DFT results

α-cristobalite SiO2(101) surface with 4.9 single silanol groups/nm², reaction O-H* + Si(OMe)4 + NH3 → O-Si(OMe)3* + MeOH + NH3 (first ligand exchange), calculated in a cell of 1.63 square nanometers; HSE06-D3(BJ)//r2SCAN+rVV10 (remark: r2SCAN+rVV10 missed its lab check on barriers; a lower path may exist); activation energy from the adsorbed state 0.76 eV; energy of the activated complex with the isolated reactants taken as zero -1.03 eV; Ea,rev (from adsorbed products) 0.75 eV; overall energy barrier including desorption (largest rise from any state to a subsequent one) 1.09 eV